First-principles data

[DFT-r2SCAN] ScNiZnIn (space group F-43m, No. 216): lightness (L*) = 71, CIE 1976 a* coordinate = 5, CIELAB yellow-blue coordinate b* = -1, chroma C* = 5
[DFT-r2SCAN] Ba2RhPtSn4 (space group Amm2, No. 38): lightness (L*) = 69, CIE 1976 a* coordinate = 1, CIELAB yellow-blue coordinate b* = -1, chroma C* = 2
[DFT-r2SCAN] InGa3Sn3 (space group P63/m): lightness (L*) = 96, CIE 1976 a* coordinate = 0.00, CIELAB yellow-blue coordinate b* = 0.00, chroma C* = 0.00
[r2SCAN+rVV10] AuTe2Br (space group Cm, No. 8): lightness (L*) = 74, CIE 1976 a* coordinate = 3, CIELAB yellow-blue coordinate b* = 1, chroma C* = 3
[DFT-r2SCAN] Hf4AlC2N (space group P63/mmc): lightness (L*) = 75, CIE 1976 a* coordinate = -2, CIELAB yellow-blue coordinate b* = 0.00, chroma C* = 2
[DFT-r2SCAN] SrYNi2P2 (space group P63/mmc, No. 194): lightness (L*) = 76, CIE 1976 a* coordinate = -6, CIELAB yellow-blue coordinate b* = 25, chroma C* = 26
[DFT-r2SCAN] Mo2Rh5Pt2 (space group C2/m): lightness (L*) = 88, CIE 1976 a* coordinate = 0.00, CIELAB yellow-blue coordinate b* = 1, chroma C* = 1
[DFT-r2SCAN] Hf3Pd (space group P4/mmm, No. 123): lightness (L*) = 83, CIE 1976 a* coordinate = 0.00, CIELAB yellow-blue coordinate b* = 7, chroma C* = 7
[DFT-r2SCAN] La2IrGe3 (space group Pmm2, No. 25): lightness (L*) = 76, CIE 1976 a* coordinate = -1, CIELAB yellow-blue coordinate b* = 2, chroma C* = 2
[DFT-r2SCAN] HfPdSi (space group Pnma, No. 62): lightness (L*) = 78, CIE 1976 a* coordinate = 3, CIELAB yellow-blue coordinate b* = 6, chroma C* = 7
[DFT-r2SCAN] MgHfPd (space group P4/nmm, No. 129): lightness (L*) = 79, CIE 1976 a* coordinate = -2, CIELAB yellow-blue coordinate b* = -3, chroma C* = 3
[DFT-r2SCAN] ScRh3Al2 (space group P-3m1, No. 164): lightness (L*) = 76, CIE 1976 a* coordinate = 3, CIELAB yellow-blue coordinate b* = 13, chroma C* = 13
[DFT-r2SCAN] Tb3Ag3Ga8 (space group Immm): lightness (L*) = 82, CIE 1976 a* coordinate = 1, CIELAB yellow-blue coordinate b* = 0.00, chroma C* = 1
[DFT-r2SCAN] Ca12Au6Al (space group Im-3, No. 204): lightness (L*) = 82, CIE 1976 a* coordinate = -5, CIELAB yellow-blue coordinate b* = 12, chroma C* = 13
[DFT-r2SCAN] Pt9ZnSb2 (space group P4/mmm, No. 123): lightness (L*) = 83, CIE 1976 a* coordinate = -3, CIELAB yellow-blue coordinate b* = 1, chroma C* = 3
[DFT-r2SCAN] AgTe2O6 (space group P-31m, No. 162): lightness (L*) = 39, CIE 1976 a* coordinate = 6, CIELAB yellow-blue coordinate b* = -12, chroma C* = 14